First-principles data

Crystal; Symmetry; System; Method; Remark; Result
breakdown of Zn(C2H5)F already adsorbed on ruthenium (0001) into ZnF* and C2H5*; -; -; RPBE//rev-vdW-DF2; this method puts whole depositions too far uphill; reaction energy at infinite separation of the adsorbed species -0.50 eV
hydroxylated monoclinic HfO2(-111), with 2.3 terminal OH and 2.3 bridging OH per nm², after adsorbing 0.8 HF per nm²; -; 1.31 nm² cell; r2SCAN+rVV10; -; "mean Bader charge per added fluorine atom bonded to 1 Hf -0.75 e; mean F-Hf bond length for added F bonded to 1 Hf 1.955 Å"
low-density amorphous InGaZnO4 (4.75 g/cm³); -; "Ga atom (bonded to 4 O; 3.81 Å from the defect) at interstitial H (charge -1; as a hydroxyl; nearest metals Zn at 2.4 Å, In at 2.7 Å, In at 2.8 Å, Zn at 2.9 Å and In at 2.9 Å)"; HSE06 on r2SCAN geometries; "such values missed their lab check; a learned potential made the glass; metals trap two of the electrons, and in HSE06 such forms are almost never as stable as charge +1; includes a lasting rearrangement of the glass"; ⁷¹Ga quadrupole coupling C_Q (eQV_zz/h) 30.8 MHz
aqueous SiF3-OSi(OH)3 + F⁻ reaction (Si–O cleavage, SiO2 cluster model); -; 3 added explicit waters, c(etchant) = 1 mol/L, along the associative path; PBE0-D3(BJ)/SMD//B3LYP-D4; this method missed its lab check; "overall free-energy barrier ΔG‡ (25 °C, largest climb from the reactants or any earlier minimum) 42.9 kJ mol⁻¹; base-10 logarithm of the per-bond Eyring rate in s⁻¹ at 25 °C and an etchant concentration of 1 mol L⁻¹ 5.3"
non-crystalline In–Ga–Zn oxide with [In]:[Ga]:[Zn] = 1:1:4; -; "Zn atom (bonded to 4 O; 3.86 Å from the defect) at interstitial H (charge -1; as H on metal; nearest metals Zn at 1.7 Å, Zn at 1.7 Å, In at 2.8 Å, Ga at 3.0 Å and Zn at 3.4 Å)"; r²SCAN; "such values missed their lab check; a learned potential made the glass; usually not the lowest form at this charge"; "C_Q (e²qQ/h) of ⁶⁷Zn 20.5 MHz; EFG tensor asymmetry 0.64"
SiO2(101) (α-cristobalite, 4.9 Si–CH3 nm⁻²); -; "O atom (in O3; bonded to 2 O) of reacted O3 (turned into CH3O3 (with CH3 from the slab, on Si)), 0.61 nm⁻² coverage"; r2SCAN on r2SCAN+rVV10 geometries; "other products may be lower; less sure, as electrons probably drifted into a level that the hole pulls down"; "final-state Bader charge of O, including the core-hole charge 0.01 e; Bader electrons gained by the adsorbate upon core-hole creation (overestimates the charge transfer) 0.39"
gas-phase reaction HfCl3(O2CH) → HfCl3 + O2CH; -; -; r2SCAN-D4//PBE0-D3(BJ); not checked against measurements; bond-breaking enthalpy at 298 K 497.6 kJ mol⁻¹
tetragonal BTO; -; interstitial copper atom; DD-RSH-CAM; "the perfect host is probably unstable at 0 K; a further charge may be stable; a lower state may be missing; this method missed its lab check"; "maximum stable charge state, q_max 3 e; lowest stable charge state 0.00 e"
splitting of surface-bound Si2H6 into 2 surface-bound SiH3 fragments on molybdenum(110) with a pre-existing fluorine coverage of 7.1 atoms per nm²; -; in-plane cell area 1.12 nm²; optB88-vdW//rev-vdW-DF2; "the same calculation in rev-vdW-DF2 missed its lab check on clean surfaces' barriers; the layer rearranges into a higher form than its reference, and a lower one may exist; further bonds break past the saddle"; energy of the activated complex relative to the reactant in the gas phase -1.93 eV
wurtzite gallium nitride; P6_3mc; defect pair of a gallium-site vacancy and a tin dopant on a gallium site, net magnetization 2 μB (q = 0), 1 μB (q = -1); HSE06; "the carrier changes its orbital on the way; such barriers missed their lab check, and real ones can be far lower"; "electron capture barrier from Marcus theory (initial charge state 0) 0.52 eV; Marcus-theory energy barrier to hole capture, initial charge -1 0.38 eV"
gaseous TiMeF2; -; name: difluoro(methyl)titanium; ωB97M-V//ωB97X-D3(BJ); -; E(cation//cation) − E(cation//neutral) -0.46 eV
hydroxylated monoclinic ZrO2(-111) surface (4.5 bridging OH/nm²); -; "C atom (in C7H12HfNO; bonded to H, 2 C and Hf; one of 5 alike) of the adsorbed product of the step O-Hf(C5H5)(NMe2)2* + H2O → O-Hf(C5H5)(NMe2)(OH)* + HNMe2 (earlier: HfCp(NMe2)3 binds at O-H and loses NMe2 as HNMe2), 0.75 nm⁻² coverage"; r2SCAN ΔSCF on r2SCAN+rVV10 geometries; "not checked against measurements; the product may have lower forms"; "shift in carbon 1s binding energy from that of carbon bonded to H, 2 C and Hf in gaseous cyclopentadienyltris(dimethylamido)hafnium -0.37 eV; initial-state part of the C 1s shift (relative to C bonded to H, 2 C and Hf in gaseous HfCp(NMe2)3) 0.43 eV; final-state (screening) part of the C 1s shift (relative to C bonded to H, 2 C and Hf in gaseous HfCp(NMe2)3) -0.80 eV"
rutile magnesium fluoride; P4_2/mnm; interstitial chlorine atom; r2SCAN with HSE06 band edges; a lower state may be missing; "zero-phonon line for electron capture in charge state 0 6.21 eV; dFC (electron capture, initial charge state 0) 3.26 eV; free-to-bound emission linewidth at 300 K (electron capture in charge state 0) 1.10 eV"
Ag in place of one Mo atom 1.1 Å below the Si-terminated tetragonal MoSi2(112) surface; -; -; BEEF-vdW on rescaled rev-vdW-DF2 geometries; "the same calculation in rev-vdW-DF2 missed its lab check on pure metals; metastable, as a structure with a displaced host atom lies lower"; "Ag_Mo defect formation energy with chemical potentials from solid Ag and solid Mo 3.01 eV; seg. energy (ref. like site at depth 5.0 Å, negative favors this site) -0.91 eV"
polar orthorhombic (Pca21) Hf0.5Zr0.5O2 with Gd on 6.25% of the cation sites, Si on 3.12% of the cation sites and compensating vacancies on 1.56% of the O sites; -; stress-free, one quasi-random Zr15Hf14Gd2SiO63 cell, uniform polarization reversal with oxygen crossing the cation planes, through Pbcm; LDA; "the same calculation in r2SCAN+rVV10 missed its lab check; real films switch at far lower fields"; "intrinsic coercive field from the maximum slope of the switching path, forward 20.6 MV/cm; backward intrinsic coercive field (maximum-slope estimate from the switching path) 23.3 MV/cm"
isolated Sc atom on defective free-standing ML GaS (one V_S, upper face); -; -; r2SCAN+rVV10; "not checked against measurements; leaving the opening costs more"; activation energy for penetration of the sheet from its lowest-energy site 2.67 eV
Br-terminated Si(100)-(2×1) (one Br per dimer atom); -; recoil ejection of Br from the surface, outermost Br atom with 1 Br-Si bond to the surface, recoil along the outward surface normal, 1.18 nm² cell, 0 K; r2SCAN molecular dynamics; this method missed its lab check on differences between elements' cohesive energies; "threshold recoil energy 4.78 eV; ratio of threshold recoil energy to frozen-atom removal energy 1.35"
rutile-phase TiO2 containing 2 Al in place of Ti and 1 vacant O site per 16 formula units; -; lowest-energy config. found, (110) film strained to match RuO2, s.g. Cm, ideal rutile axes a ≤ b; r2SCAN+rVV10; "not checked against measurements; the rutile cell can't hold a distortion that may lower it; for one orientation of the dopants; the cell is polar, so this may be a frozen ferroelectric's response; undoped rutile TiO2 comes out much too soft; includes local shifts around the defects"; ionic contribution to the polarization based on formal charges 21.1 μC/cm2
elementary step PO* → O* + P* on the Al-terminated (110) surface of γ-phase TiAl; -; -; harmonic transition-state theory on RPBE//rev-vdW-DF2; -; "log10 of the forward rate coefficient in s⁻¹ at 200 °C 12.7; log10 of the forward rate coefficient in s⁻¹ at 300 °C 12.7; log10 of the forward rate coefficient in s⁻¹ at 400 °C 12.7; log10 of the reverse rate coefficient in s⁻¹ per surface site at 300 °C, for unit coverages of the reacting species -4.5"
amorphous In-Ga-Zn oxide (In:Ga:Zn = 1:3:2); -; "O atom (bonded to 1 Ga and 2 Zn; 3.02 Å from the defect) at interstitial H (charge +1; as a hydroxyl; nearest metals Ga at 2.3 Å, Zn at 2.7 Å, In at 2.7 Å, Ga at 2.9 Å and In at 2.9 Å)"; HSE06 on r2SCAN geometries; "such values missed their lab check; a learned potential made the glass; the sign means little, as η is near 1"; C_Q (e²qQ/h) of ¹⁷O -4.57 MHz
*Al(C2H5)2 + *ScCl3 → *Al(C2H5)2Cl + *ScCl2 on the mixed Al/Sc-terminated Al3Sc(111) surface; -; -; RPBE//rev-vdW-DF2; this method puts whole depositions too far uphill; reaction energy at infinite separation of the adsorbed species 0.77 eV
non-crystalline In–Ga–Zn oxide with [In]:[Ga]:[Zn] = 1:2:1; -; O atom (bonded to 1 In, 1 Ga and 1 Zn at 1.85 to 2.13 Å), sample 2, generated by quenching, no defect introduced; HSE06 on r2SCAN geometries; "such values missed their lab check; a learned potential made the glass"; C_Q (e²qQ/h) of ¹⁷O 4.47 MHz
sulfur diffusion along the Σ5 (210)[001] symmetric tilt grain boundary in fcc silver; -; -; RPBE; "the same calculation in r2SCAN missed its lab check; may depend on the cell's width"; "total activation energy for diffusion along [001] 0.49 eV; activation energy in the easiest direction minus the bulk value -0.47 eV; ΔQ + E_seg for the direction of lowest activation energy, with ΔQ = Qgb − Q_bulk -0.98 eV"
bare Cu(111) slab; -; "O atom (bonded to C, and to Cu of the surface; accepting an H bond from O) of intact adsorbed acetylacetone (enol), 1.14 nm⁻² coverage"; PBEsol ΔSCF on r2SCAN+rVV10 geometries; its lab check passed, but had no case like this; binding energy Eb of the oxygen 1s level with respect to the Fermi energy after calibration to one experimental line 531.35 eV
aluminum oxide; R-3c; corundum phase, under uniaxial tensile stress in the [10-11] direction; r²SCAN; -; "lateral strain ε_lat normal to the plane containing the load axis and [-12-10] at 1% longitudinal tensile strain -0.3 %; lateral strain ε_lat normal to the plane containing the load axis and [-12-10] at 2.5% longitudinal tensile strain -0.8 %; lateral strain ε_lat normal to the plane containing the load axis and [-12-10] at 5% longitudinal tensile strain -1.6 %; lateral strain ε_lat normal to the plane containing the load axis and [-12-10] at 7.5% longitudinal tensile strain -2.3 %; lateral strain ε_lat normal to the plane containing the load axis and [-12-10] at 10% longitudinal tensile strain -3.1 %; lateral strain ε_lat normal to the plane containing the load axis and [-12-10] at 12.5% longitudinal tensile strain -3.9 %"
polar o-Hf0.5Zr0.5O2 with 6.25% of the cations replaced by Sm and 1.56% of the O sites left vacant as compensation; -; fully relaxed, single Hf15Zr15Sm2O63 SQS; LDA; not checked against measurements; average ion-clamped dielectric constant ε∞ 5.27
isolated neutral Se–Cd atom pair; -; energies in the center-of-mass system, collision at zero impact parameter, lowest state found; scalar-relativistic ωB97M-V; not checked against measurements; "r_min at 1000 eV 0.653 Å; r_min at 3000 eV 0.4658 Å"
hcp Ru(0001) / Ti-terminated Mn5Si3-type Ti5Si3(10-10) junction; -; lower crystal first, 17:3 ratio of surface cells, max. strain 2.5%, 13° between close-packed directions of adjacent crystals; PBEsol + Landauer transport; "the same calculation in r2SCAN missed its lab check on sharp joins of pure metals; an idealized interface"; "RA product 2.62 fΩ m²; average reflection probability R for electrons incident from the lower Ru side 86.8 %; mean electron reflection probability for incidence from the upper Ti5Si3 27.9 %; Landauer conductance divided by cross-sectional area 0.2191 ×10¹⁵ S/m²"
isolated neutral Sc–Ni atom pair; -; lowest-lying electronic state obtained; scalar-relativistic r2SCAN; -; "energy of the next electron configuration found above the lowest at 1 Å separation 0.53 eV; energy of the next electron configuration found above the lowest at 1.1 Å separation 0.37 eV; energy of the next electron configuration found above the lowest at 1.2 Å separation 0.21 eV; energy of the next electron configuration found above the lowest at 1.3 Å separation 0.06 eV; energy of the next electron configuration found above the lowest at 1.4 Å separation 0.08 eV; energy of the next electron configuration found above the lowest at 1.5 Å separation 0.22 eV"